amorphous In-Ga-Zn oxide (In:Ga:Zn = 5:1:3), In atom (bonded to 6 O at 2.03 to 2.47 Å), defect-free, quenched sample 6 | DFT (r2SCAN) (remark: such values missed their lab check, which had only other elements; a learned potential made the glass) | quadrupole coupling C_Q of ¹¹⁵In: -270 MHz | field-gradient asymmetry η: 0.59